Computed values

Formula  System  Theory  Remark  Result
elementary step Sc(C₂H₅)Cl₂* → ScCl₂* + C₂H₅* on Al₃Sc(111) with mixed Al/Sc termination  -  rev-vdW-DF2  a stray imaginary mode, so a lower structure may lie near  Sc-C distance in the transition state (breaking bond) 3.22 Å; magnitude of the transition state's imaginary frequency (rigid slab) 143 cm-1; net Bader charge on the adsorbate in the transition state -0.76 e; zero-point correction to the forward barrier -0.03 eV
aminated monoclinic HfO2(001), with 3.8 bridging NH2 and 3.8 bridging OH per nm²  etch step *Hf + *OH + HF(g) + H2O(g) → *Hf-F + H2O(g) + H2O(g) (HF turning OH into H2O, with H2O as the proton's relay), 1.06 nm² cell  HSE06-D3(BJ)//r2SCAN+rVV10  not checked against measurements; other bonds change too; the surface is metastable, as it has a lower form  reaction energy (from the separated reactants to the separated products) -0.25 eV; reaction energy (from the separated reactants to the adsorbed products, before desorption) -1.81 eV; desorption energy of both gaseous products 1.55 eV
a-In–Ga–Zn–O with cation ratio In:Ga:Zn = 1:3:6  O atom (neighbours Ga at 1.83 Å (which has 4 O), Zn at 1.93 Å (4 O), Zn at 2.01 Å (5 O), Ga at 2.28 Å (5 O); 2.53 Å from the defect) at interstitial H (charge 0; as H on metal; nearest metals Zn at 1.8 Å, Zn at 1.8 Å, Ga at 2.9 Å, Ga at 2.9 Å and Zn at 3.2 Å)  HSE06 on r2SCAN geometries  a learned potential made the glass; the structure isn't a minimum in HSE06; this form is never the stable one in HSE06  isotropic ¹⁷O hyperfine coupling -25.5 MHz; principal ¹⁷O hyperfine value (smallest in size) -10.9 MHz; principal ¹⁷O hyperfine value (middle in size) -11.0 MHz; principal ¹⁷O hyperfine value (largest in size) -54.7 MHz
amorphous H₁₂Si₁₀₈ (a-Si:H, 10 at.% H)  reaction Si-H + H2O → Si-OH + H2 of one molecule with one Si-H bond, at one 1.5 Å bond picked for a low product, with the attacked Si bonded to 1 H and 3 Si, and the leaving H to 1 Si  rev-vdW-DF2 on r2SCAN+rVV10 geometries  barely checked against measurements; a learned potential made the glass; probably about 0.2 eV too low, to judge by coupled cluster on molecules  activation barrier (from the molecule's lowest state beside the bond) 1.30 eV